DFT results

We ran rev-vdW-DF2 on the band of the symmetric B-H stretch of BH2 bonded to Si (one mode per cell) at the reacting site after the step BH3(g) → BH2* + H* (at two bonded surface atoms (bare Si and bare Si)) on otherwise hydrogen-terminated Si(110) surface (1.3 nm² cell) (remark: the product may have lower forms) and found that its ⟨d⟩ of the stretching bonds is 1.202 Å.
We ran r2SCAN+rVV10 on the band of the O-H stretch of OH bonded to Si (2 modes per cell) at the reacting site before the step O-H* + SiHCl3 → O-SiHCl2* + HCl on SiO2 (amorphous, surface OH: 4.1 nm⁻²) (1.5 nm² cell) (remark: one small patch, and a learned potential made the glass) and found that its ⟨d⟩ of the stretching bonds is 0.959 Å and its Cartesian IFC between the bonded atoms in the bond direction is 50.8 eV/Å².
When the band of the antisymmetric C-H stretch of CH3 bonded to N (the higher in wavenumber of 2 such; 2 modes per cell) at the reacting site after the step O-H* + SiMe2(NMe2)2 → O-SiMe2(NMe2)* + HNMe2 on hydroxylated α-Al2O3(0001), with 15.3 bridging OH per nm² (1.4 nm² cell) is calculated with rev-vdW-DF2 (remark: the product may have lower forms), the ⟨d⟩ of the stretching bonds is 1.100 Å.
We ran DFT-PBEsol on the band of the less bonded N-H stretch of hydrogen-bonded NH2 bonded to Si (one mode per cell) at the reacting site after the step N-H* + Hf(NMe2)4 → N-Hf(NMe2)3* + HNMe2 on β-phase Si3N4 (0001) surface with areal densities of 6.0 NH2/nm² and 6.0 NH/nm² (1.5 nm² cell) (remark: the product may have lower forms) and found that its ⟨d⟩ of the stretching bonds is 1.022 Å.